Computed values

We ran DFT-r2SCAN on strontium yttrium copper sulfide (SrYCuS3) (P2_1/m, No. 11) and found that its zz component of the Cu electric-field-gradient tensor in its principal axis system is 1.16 ×10²¹ V/m², its asymmetry parameter of the electric field gradient at Cu is 0.30, its absolute value of eQV_zz/h at the copper nucleus is 6.17 MHz and its highest nuclear quadrupole resonance frequency of copper is 3.13 MHz. When the 119Sn Mössbauer spectrum of Y3RhAl3Sn2 (P-62m) is calculated with DFT-r2SCAN, the Sn isomer shift relative to CaSnO3 or SnO2 is 1.76 mm/s, the quadrupolar splitting for Sn is 1.23 mm/s, the zz component of the Sn electric-field-gradient tensor in its principal axis system is -14.9 ×10²¹ V/m² and the asymmetry parameter of the electric field gradient at Sn is 0.00. When Sr2NdCu2NbO8 (I4/mcm) is calculated with r2SCAN+U, the zz component of the Sr electric-field-gradient tensor in its principal axis system is 1.56 ×10²¹ V/m², the asymmetry parameter of the electric field gradient at Sr is 0.31, the absolute value of eQV_zz/h at the strontium nucleus is 11.5 MHz, the highest nuclear quadrupole resonance frequency of strontium is 1.91 MHz, the zz component of the Cu electric-field-gradient tensor in its principal axis system is -12.5 ×10²¹ V/m² and the asymmetry parameter of the electric field gradient at Cu is 0.00. We ran DFT-r2SCAN on Pd5Cu5B2 (F-43m) and found that its C11 is 260 GPa, its C12 is 153 GPa and its C44 is 65.3 GPa. When C16H12BrNO3 (P-1, No. 2) is calculated with r2SCAN+rVV10, the per-atom electron population of the occupied C(2p) states is 2.7, the band center ε_2p − E_VBM of occupied C states is -5.04 eV, the per-atom electron population of the occupied H(1s) states is 0.6, the band center ε_1s − E_VBM of occupied H states is -6.03 eV, the per-atom electron population of the occupied O(2p) states is 4.6 and the band center ε_2p − E_VBM of occupied O states is -3.93 eV. We ran r2SCAN+rVV10 on thallium yttrium hafnium sulfide (Tl3Y3HfS8) (R-3m, No. 166) and found that its per-atom electron population of the occupied Tl(6s) states is 1.9, its band center ε_6s − E_VBM of occupied Tl states is -4.44 eV, its per-atom electron population of the occupied Tl(6p) states is 0.9, its per-atom electron population of the occupied Y(4d) states is 1.8, its per-atom electron population of the occupied Hf(5d) states is 2.5 and its per-atom electron population of the occupied S(3p) states is 4.7. We ran GW (G0W0 from r2SCAN) on SbO(PO4) (C2/c, No. 15) and found that its calculated band gap is 6.02 eV. When NaAg2CuCl5 (Cmc21) is calculated with r2SCAN+U+rVV10, the absolute value of eQV_zz/h at the copper nucleus is 70.9 MHz and the highest nuclear quadrupole resonance frequency of copper is 36.5 MHz. When TiVAl2 (I4/mmm) is calculated with DFT-r2SCAN, the per-atom electron population of the occupied Ti(3d) states is 3.0, the centre of gravity of the occupied Ti 3d states with respect to the Fermi energy is -1.63 eV, the per-atom electron population of the occupied V(3d) states is 4.0, the centre of gravity of the occupied V 3d states with respect to the Fermi energy is -1.60 eV, the per-atom electron population of the occupied Al(3p) states is 2.4 and the centre of gravity of the occupied Al 3p states with respect to the Fermi energy is -3.32 eV. When boralsilite (Al16Si2B6O37) is calculated with DFT-r2SCAN, the bulk-to-shear modulus ratio is 1.74, the longitudinal wave speed cL is 9.87 km/s, the sound velocity vT (shear mode) is 5.63 km/s, the average sound speed v_avg is 6.26 km/s, the Debye temperature θD is 860 K and the minimum lattice thermal conductivity κ_min is 2.5 W/(m K). When sodium manganese titanium sulfide (Na2MnTiS4) (P2/m, No. 10) is calculated with DFT-HSE06, the calculated single-spin-channel band gap is 1.39 eV. We ran DFT-r2SCAN on iridium zinc silicide (Ir2ZnSi) (P4/mmm, No. 123) and found that its volume per atom is 13.3 Å3/atom.